First-principles data

Nb3Sb2Te5 in I-43m, Bi substituting for Te (4-fold site), 1 in 20 | DFT (PBEsol) | calculated maximum gap around the Fermi energy: 0.746 eV | calculated electronic gap between occupied and empty levels: 0.000 eV
Cr1 Hf2 N4 Ti1 in I-4m2, no. 119, (1 0 0)-oriented surface, 6.6 Å thin film | WC | near-Fermi-level density of states (DOS, window half-width ≈ 0.2 eV): 0.338 states/eV per atom | maximum spin magnetic moment on a single atom: 3.398 Bohr magnetons
In3 N2 P1 in Imm2, no. 44, (1 0 0)-oriented surface, 7.4 Å thin film | BEEF-vdW | VBM depth below vacuum: 5.4 eV
Ti2As in P31m | DFT (PBEsol) | near-Fermi-level density of states (DOS, window half-width ≈ 0.4 eV): 0.974 states/eV per atom
monoclinic Nb6C5, Na incorporated on the Nb sublattice (site 1 of 2), substituted fraction x = 1/18 | r2SCAN meta-GGA | lattice parameter along the a axis: 5.496 angstrom | b-axis length: 9.487 angstrom | unit-cell parameter c: 5.489 angstrom | doped-site bond distance d_avg, averaged over the 5 nearest neighbours: 2.337 angstrom | relative change in volume per atom: 0.580 %
Au4 La1 Mg2 Zn1 in R-3m, no. 166, (11-20)-oriented surface, 11.3 Å thin film | r2SCAN meta-GGA | work function φ: 3.9 eV
beryllium dihydride in I-42d, no. 122, (1 1 0)-oriented surface, 11.1 Å thin film | PBEsol+D3 | electron affinity (EA): 4.0 eV
Bi3 La7 N2 in Cmmm, no. 65, (1 0 0)-oriented surface, 7.7 Å thin film | HSE06 hybrid DFT | near-Fermi-level density of states (DOS, window half-width ≈ 0.2 eV): 0.706 states/eV per atom
Ni5 Pd1 in P-6m2, no. 187 | DFT (PBEsol) | near-Fermi-level density of states (DOS, window half-width ≈ 0.2 eV): 2.004 states/eV per atom | degree of spin polarisation around E_F: -81.56 % | shear modulus (VRH average): 77.23 GPa | Hill Young's modulus E_H: 207.3 GPa | elastic constant C11: 342.5 GPa | elastic constant C12: 166.6 GPa
Cs1 S3 V1 in P-1, no. 2 | DFT (PBEsol) | formation energy: -1.0 eV/atom
Ti2MoAl, (110) film, about 14 Å thick | mBEEF | near-Fermi-level density of states (DOS, window half-width ≈ 0.2 eV): 0.903 states/eV per atom
MgPtPdAg in Pmmm, neutral Mg vacancy, 32-atom cell | DFT (PBEsol) | near-Fermi-level density of states (DOS, window half-width ≈ 0.4 eV): 0.538 states/eV per atom